According to r2SCAN ΔSCF on HSE06 geometries, a Si atom (bonded to 2 Si at 2.40 to 2.44 Å and 1 Ge at 2.46 Å; 0.0 Å from the defect's centre; 0.2 Å into the Si0.5Ge0.5 from the Si0.5Ge0.5/SiO2 interface at the channel's upper face) at a Si dangling bond (backed by two Si and one Ge) (charge -1; 0.2 Å into the Si0.5Ge0.5 from the Si0.5Ge0.5/SiO2 interface at the channel's upper face) in a stack of HfO2/SiO2 bilayer on (001)-oriented Si0.5Ge0.5 epitaxially strained to the Si lattice (remark: atoms' shifts narrowly missed their lab check; one small model of the interface; the alloy is an ordered stand-in; the frozen core made Si's shifts 12% too large in test molecules) has a shift in the silicon 2p core-electron binding energy from its mean inside the pristine Si0.5Ge0.5 of -1.15 eV.